crystal & space group & system & theory & remark & result \\
\hline
ordered In$_{0.75}$Ga$_{0.125}$Al$_{0.125}$P & R3m & neutral missing In atom (VIn) (site 5 of 6), 48-atom cell, from the pure elements & r²SCAN & - & defect formation energy 4.69 eV \\
barium palladium phosphide (BaPdP) & P-6m2 & neutral missing Ba atom (VBa), 24-atom cell & r²SCAN+SOC & doubtful & density of states within about 0.4 eV of the Fermi energy 0.671 states/eV per atom \\